{"formula": "an O vacancy near the interface of HfO2/SiO2 on Si0.5Ge0.5(001) strained to Si", "case": "0.3 Å into the Si0.5Ge0.5 from interface 1, the upper (001) face of Si0.5Ge0.5 against SiO2, total charge 0, reaction: Si-Si + H2O → Si-OH + H-Si", "xc": "DFT-r2SCAN", "remark": "one path at one site in one model; not checked against measurements", "energy barrier from the initial state to the transition state [eV]": 3.19, "reverse activation energy [eV]": 1.61, "energy of reaction (final minus initial state) [eV]": 1.58}
{"formula": "hydroxylated m-HfO₂(-111) slab with 2.3 singly coordinated and 2.3 bridge-bonded OH groups per nm² of surface", "case": "C atom (bonded to H, O and 2 C; one of 4 alike) of intact adsorbed Hf(OiPr)4, coverage 0.57 × 10¹⁴ cm⁻²", "xc": "r²SCAN ΔSCF on r²SCAN+rVV10 geometries", "remark": "not checked against measurements", "core-level C 1s binding-energy shift (relative to C bonded to H, O and 2 C in gaseous Hf(OiPr)4) [eV]": -0.35, "initial-state part of the C 1s shift (relative to C bonded to H, O and 2 C in gaseous Hf(OiPr)4) [eV]": 0.46, "final-state (screening) part of the C 1s shift (relative to C bonded to H, O and 2 C in gaseous Hf(OiPr)4) [eV]": -0.81}
{"formula": "tetragonal P42/nmc HfO₂ with Sr and Nb substituting 3.12% and 6.25% of the cations, respectively", "case": "σ = 0, single SQS configuration, Hf₂₉Nb₂SrO₆₄", "xc": "DFT (LDA)", "remark": "the same calculation in r2SCAN+rVV10 missed its lab check; the tetragonal cell is distorted, and is tetragonal only on average", "mean static dielectric constant at fixed strain": 29.8, "smallest principal value of ε_r^S (static)": 23.7, "intermediate principal static dielectric constant at constant strain": 31.3, "maximum principal value of the clamped static dielectric tensor (constant strain)": 34.5}
{"formula": "AlH₃(N(CH₃)₃) on Mo(110) with an Cl precoverage of 8.0 nm⁻²", "case": "slab cell with a surface area of 1.12 nm²", "xc": "RPBE//rev-vdW-DF2", "remark": "the same calculation in rev-vdW-DF2 missed its lab check on clean surfaces; the layer rearranges into a higher form than its reference, and a lower one may exist; it may split as it lands", "binding energy to the surface (negative if bound) [eV]": -0.32}
{"formula": "amorphous Ga-Zn oxide (Ga:Zn = 1:2)", "case": "Ga atom (with a share of the trapped electrons; neighbours O at 1.89, 2.01 and 2.04 Å; nearest metal Zn at 2.61 Å; 1.65 Å from the defect) at an O vacancy holding one H (charge -1; as H on metal; the missing O was bonded to 1 Ga and 3 Zn; nearest metals Ga at 1.7 Å, Zn at 1.9 Å, Zn at 2.1 Å, Zn at 2.3 Å and Ga at 3.5 Å)", "xc": "DFT-r2SCAN", "remark": "such values missed their lab check; a learned potential made the glass; metals trap two of the electrons, and in HSE06 such forms are almost never as stable as charge +1", "⁷¹Ga quadrupole coupling constant (C_Q) [MHz]": -27.1, "asymmetry parameter of the nuclear quadrupole interaction": 0.70}
{"formula": "adsorbed SiH(CH₃)₃ on Ru(0001) with preadsorbed CH₃ at 5.9 per nm²", "case": "slab cell with a surface area of 1.02 nm²", "xc": "optB88-vdW//rev-vdW-DF2", "remark": "the same calculation in rev-vdW-DF2 missed its lab check on clean surfaces; an adsorbed state may be short-lived", "binding energy to the surface (negative if bound) [eV]": -0.75}
{"formula": "bare InAs (110) substrate", "case": "surface As atom (bonded to 3 In, and to In of the adsorbate; 0.3 Å below the adsorbate-free surface's top heavy atom) beside the adsorbed product of the step InMe3 → InMe2* + Me*, coverage 0.64 × 10¹⁴ cm⁻²", "xc": "r²SCAN on r²SCAN+rVV10 geometries", "remark": "the product may have lower forms", "initial-state Bader charge of As (no core hole) [e]": -0.84, "Bader atomic charge q(As) in the core-hole final state, hole charge counted [e]": -0.84}
{"formula": "thermal ALD of CuAl on Al/Cu-terminated η2-CuAl(001) (axes b < c < a) from Cu(P(CH3)3)(acac), then AlH(CH3)2", "case": "doses: 10 Pa for 2 s then 100 Pa for 10 s, with 5 s purges, acac: acetylacetonate", "xc": "a mean-field microkinetic model on RPBE//rev-vdW-DF2 (worse than guessing on published processes)", "remark": "this model missed its lab check; growth from the precursor alone may be false; the model has no sink for the precursor's carbon, so any that stays limits growth; saturation is unsure, as dense layers rebuild the surface; the cycles deposit an excess of the co-reactant's metal, with solid Al2O3 favoured; the co-reactant alone keeps depositing its own metal", "net areal density of Al atoms added per cycle at 300 °C [atoms/nm²]": 5900, "net areal density of Cu atoms added per cycle at 300 °C [atoms/nm²]": 0.0069}
{"formula": "amorphous SiO2 on amorphous InGaZnO4 (model 2)", "case": "added N atom (bonded to 2 O at 1.33 Å and 1 Ga at 2.23 Å; 3.4 Å into the amorphous InGaZnO4 from the interface) at N on O's site with added H (charge +5; spin moment 1 μB; 0.9 Å into the amorphous InGaZnO4 from the interface) in a stack", "xc": "DFT-HSE06", "remark": "one small model of the interface; includes a wider rearrangement of the stack; an unsure alignment; atoms move off their sites", "net charge on N from ground-state IAO population analysis [e]": 0.14}
{"formula": "amorphous multicomponent oxide with In, Ga and Zn cations in a mole ratio of 1:4:1", "case": "defect-free quenched configuration #8", "xc": "LAK ΔSCF on r²SCAN geometries", "remark": "such values missed their lab check; a learned potential made the glass", "change in mean BE(O 1s) − mean BE(In 3d) vs. crystalline In₂O₃ [eV]": 0.27, "change in the mean core-level separation E_b(O 1s) − E_b(Ga 2p) compared with the β-Ga₂O₃ crystal [eV]": -0.18, "change in mean BE(O 1s) − mean BE(Zn 2p) vs. crystalline ZnO [eV]": -0.11}
{"formula": "Si(111) with singly terminated top-layer atoms (7.8 per nm² carrying I instead of H, any others keeping H)", "case": "recoil ejection of I from the surface, I recoil perpendicular to and away from the surface, outermost site, 1 I–Si surface bond, cell area 1.15 nm², 0 K", "xc": "DFT-r2SCAN", "remark": "this method missed its lab check on differences between elements' cohesive energies", "neutral I removal energy at frozen geometry [eV]": 2.37}
{"formula": "rock salt magnesia", "case": "Tc substitutional on Mg, charge +3, spin 1, about D4h symmetry, nucleus: Tc with 6 O at 1.93 to 2.01 Å, part of the defect and with the most spin", "xc": "DD-PBE0 on HSE06 geometries", "remark": "transition-metal guests' couplings missed their lab check; the orbital term is left out, and may be large", "isotropic ⁹⁹Tc hyperfine coupling a [MHz]": -376, "⁹⁹Tc dipolar hyperfine constant b (A∥ = a + 2b) [MHz]": 69.9}